| Formula | Space group | Functional | Electron band mass [m_0] |
|---|---|---|---|
| C4H14F6N8S2Si | P-1 | r²SCAN+rVV10 | 2.70 |
| cubic spinel ZnIn2O4 | - | DFT-r2SCAN | 0.22 |
| Rb2Y2USe6 | C2/m | r²SCAN+rVV10 | 8.30 |
| Tl2Zr(AsO4)2 | P-3 | DFT-r2SCAN | 0.75 |
| RbLiMnBr4 | P2_1/m | r²SCAN+U+rVV10 | 0.56 |
| Sr3GaSb3 | Cmce | r²SCAN+rVV10 | 0.43 |
| MgMnSe2 | R-3m | DFT-r2SCAN | 0.36 |
| CsLiDy2S4 | Cmcm | r²SCAN+rVV10 | 0.55 |
| SiOF2 | Pnna | r²SCAN+rVV10 | 0.64 |
| Li2Si2O5 | Pbcn | DFT-r2SCAN | 0.56 |
| C17H16Cl2N2 | P-1 | r²SCAN+rVV10 | 7.40 |
| KLi2PSe4 | I-42m | r²SCAN+rVV10 | 0.55 |
| Cs4Li2BiSb | P-6m2 | r²SCAN+rVV10 | 0.20 |
| CuRhGeS4 | Imma | DFT-r2SCAN | 0.44 |
| Ba2MoO5 | P1 | DFT-r2SCAN | 6.90 |
| TlPuGe2Br8 | P-1 | r²SCAN+rVV10 | 25.00 |
| Sr2Mn2O5 | Cmmm | r²SCAN+U | 1.50 |
| La4MnOS6 | P6_3mc | DFT-r2SCAN | 3.30 |
| Cs3Sr2US6 | C2/m | r²SCAN+rVV10 | 6.20 |
| Cd3GeCl8 | R-3m | r²SCAN+rVV10 | 0.45 |
| CaScAlSiO6 | P2_1/c | DFT-r2SCAN | 4.40 |
| BaTh(PO4)2 | C2/c | DFT-r2SCAN | 40.00 |
| Ce3CdAlS7 | P6_3 | DFT-r2SCAN | 41.00 |
| C16H32In2N4 | P-1 | r²SCAN+rVV10 | 5.50 |